DFT results

* SrRhO₃ (#194): r2SCAN ρ 6.047 g/cm3, average nearest-neighbor distance 2.153 Å, unit-cell parameter a 5.530 Å, lattice parameter c 4.948 Å, mean Sr-site bond distance (CN = 12) 2.861 Å
* Ga₈Te₅Se₃ (#6), Pm order with 53% unlike pairs: HSE06+D3 ρ 5.200 g/cm3, average nearest-neighbor distance 2.511 Å, unit-cell parameter a 6.832 Å, unit-cell parameter b 3.962 Å, lattice parameter c 16.90 Å, conventional unit cell angle β 90.74 °